DFT results

interstitial hydrogen near the interfaces of Si3N4 with the two polar faces of Al0.25Ga0.75N, Si3N4 side of interface 2 between N-polar Al0.25Ga0.75N(000-1) and amorphous Si3N4, depth 5.4 Å, coordinated by 1 N in the +1 charge state and 1 Si in the -1 state by HSE06 (remark: one site in one model) → total spin magnetic moment (q = +1) 0.00 μB, H–N bond length, the shortest bond of the H atom, in charge state +1 1 Å, intrinsic atomic orbital (IAO) partial charge of H in charge state +1 0.29 e
near-interface V_O at the cation-terminated In0.5Ga0.5As(001)/Al2O3 interface, 3.3 Å into the amorphous Al2O3 from interface 2, the lower cation-terminated (001) face of In0.5Ga0.5As against Al2O3, at a site bonded to 3 Al by HSE06 (remark: one site in one model) → total spin magnetic moment (q = +2) 0.00 μB, minimum Al–Al distance across the vacancy (q = +2) 4.12 Å